With r²SCAN+rVV10, we obtain for orthorhombic silicon diselenide a shear elastic modulus of 7 GPa and a tensile modulus of 17 GPa.
Calculations on NiSi5P4 (I-4) with r²SCAN yield a magnetic moment of 0.00 μB/atom.
Calculations on monoclinic tungsten trioxide (P2_1/c) with r²SCAN+U yield a calculated density of 7.21 g/cc and a ΔE vs. competing phases of -57 meV per atom. Experimentally, WO3 (P21/c) has a density of 7.16 g/cm³ (specific gravity).
With r²SCAN, we obtain for FeNi7 (Fm-3m) a magnetic moment of 1.00 μB/atom.
Calculations on BaPt3Zn2 (P6/mmm) (spin-orbit: if heavy) with the Boltzmann equation for a metal (on r²SCAN's electron-phonon coupling, with PBEsol's spin-orbit correction) yield a ρ_ph(300 K) from r2SCAN with any SOC correction of 12.50 micro-ohm cm, an electrical resistivity due to phonon scattering at 300 K along the least resistive direction of 6.21 micro-ohm cm, an electrical resistivity anisotropy ratio (max/min) of 4.09, an electron λ_mfp (300 K, r2SCAN, any SOC correction applied) of 12.4 nm, a Drude relaxation time at 300 K (r2SCAN, with any spin-orbit correction) of 16.6 fs and a r2SCAN resistivity of a square wire of width 8 nm at 300 K, including any spin-orbit correction of 10.7 micro-ohm cm.
With r²SCAN, we obtain for calcium magnesium oxide (R-3m) (temperature: 300, grain: 20) a lattice thermal conductivity κ_L in the c direction at 300 K from the phonon BTE with the r2SCAN functional of 16.28 W/mK.
With r²SCAN, we obtain for MgS (F-43m) a calculated density of 2.07 g/cc, a ΔE vs. competing phases of 29 meV per atom and a cohesive energy of 3.97 eV/atom. In the lab, MgS (Fm-3m) shows a cohesive energy of 739 kJ/mol (heats of formation). In the lab, MgS (cubic, Fm-3m) shows a density of 2.68 g/cm³ (298 K).
With r²SCAN, we obtain for a (001)-oriented Cu6Be2Si3 surface (Ibam) (remark: perhaps lowered by a distortion) a γ_surf of 0.75 J m⁻².